Simulation summary

[r2SCAN meta-GGA] CaGaO4B (space group Ccc2): formation enthalpy = -2.70 eV atom⁻¹
[r2SCAN meta-GGA] Ga8Cu7NaO16 (100) (space group P1): E_surf = 0.95 J m⁻²
[G0W0 from r2SCAN] DyTlS2 (space group R-3m) (remark: 4f levels left out): computed Eg,dir − Eg (G0W0, no excitonic effects) = 1.32 eV
[HSE06 hybrid DFT] ZnMg8N6 (space group C222): mean atomic volume = 12.4 Å^3/atom
[r2SCAN+rVV10] lithium metagermanate (Li2GeO3) (space group Cmc2_1), (100) facet: E_vac − E_CBM (semilocal DFT) = 1.88 eV, depth of the valence band maximum below the vacuum level in semilocal DFT = 6.48 eV
[r2SCAN meta-GGA] Ir6VTi5 (001) (space group Immm): workfunction = 4.56 eV
[DFT (PBEsol)] AlIr3Sc2 (010) (space group Cmmm): E_surf = 2.12 J m⁻²
[r2SCAN meta-GGA] BiYCaSrO6 (space group P2_1): compression modulus = 131 GPa
[r2SCAN meta-GGA] BiAgCl4 (021) (space group C2/c): E_surf = 0.13 J m⁻²
[PBE0] Al7Sc8CoF48 (space group R-3): ρ = 2.84 g/cm^3, energy relative to the most stable decomposition products = 3 meV atom⁻¹
[r2SCAN meta-GGA] SnAlMo3Nb3 (02-21) (space group R3): E_surf = 2.49 J m⁻²
[HSE06 hybrid DFT] ScBa3N3 (space group P6_3/m): computed band gap Eg = 0.96 eV
[r2SCAN meta-GGA] ZrHf4C4 (101) (space group Cm): E_surf = 2.06 J m⁻²
[r2SCAN+rVV10] Pd5TiSi (space group P4/mmm): elastic shear modulus = 80 GPa, E = 212 GPa
[r2SCAN meta-GGA] CdSr4O5 (130) (space group I4/m): E_surf = 0.60 J m⁻²
[r2SCAN meta-GGA] In2Ca3O6 (space group Pbam): mean atomic volume = 13.3 Å^3/atom
[r2SCAN meta-GGA] Ag16Cu8IrO32P7 (space group P1): compression modulus = 71 GPa
[r2SCAN meta-GGA] LaRbO2 (10-17) (space group R-3m): E_surf = 0.53 J m⁻²
[r2SCAN meta-GGA] titanium aluminum carbide 312 (Ti3AlC2) (space group P6_3/mmc), no spin: formation enthalpy = -0.88 eV atom⁻¹
[QSGW] ordered InAs0.75P0.25 (space group Pmm2): computed band gap Eg = 0.79 eV
[r2SCAN+rVV10] Ge2Cl3F (space group P-1): magnetic moment = 0.00 μ_B/atom
[r2SCAN meta-GGA] HfWSi (space group P-62m): ρ = 13.22 g/cm^3, energy relative to the most stable decomposition products = 118 meV atom⁻¹, cohesive energy = 6.90 eV atom⁻¹, total DOS at the Fermi energy = 0.99 per eV per atom
[BEEF-vdW, on RPBE's structures] B19 MoRh (space group Pmma), (001) surface: E_ads(O) from BEEF-vdW = -0.96 eV, E_ads(N) from BEEF-vdW = -0.93 eV, E_ads(N) − E_ads(O) (BEEF-vdW) = 0.03 eV
[r2SCAN meta-GGA] Ga3IrSr (space group Cmcm): ρ = 8.12 g/cm^3, energy relative to the most stable decomposition products = 22 meV atom⁻¹, cohesive energy = 4.07 eV atom⁻¹, total DOS at the Fermi energy = 0.44 per eV per atom
[the RPA on a reaction (on r2SCAN's orbitals, with some energies from r2SCAN)] W2Si (space group Fddd), reaction: uptake_O2 (remark: from its rivals): RPA energy released on O2 uptake = 8.83 eV per molecule
[r2SCAN, over all directions] orthorhombic lead monoxide: CBM effective mass = 0.34 m_0
[r2SCAN+rVV10] double perovskite YSr2SbO6: mean atomic volume = 13.9 Å^3/atom
[r2SCAN meta-GGA] Ni9LaSi2 (space group I4_1/amd): mean atomic volume = 12.3 Å^3/atom
[r2SCAN+rVV10] HgAg2SiTeSe3 (space group Cm): mean atomic volume = 26.4 Å^3/atom
[r2SCAN meta-GGA] Y2AuZn16 (space group R3m), (01-12) surface: E_surf = 1.26 J m⁻²
[r2SCAN meta-GGA] Zr3ZnN (space group Cmcm), (130) surface: non-dissociative H2 adsorption energy with the r2SCAN functional = -0.33 eV
[r2SCAN meta-GGA] PdTa3 (space group Pm-3n): formation enthalpy = -0.17 eV atom⁻¹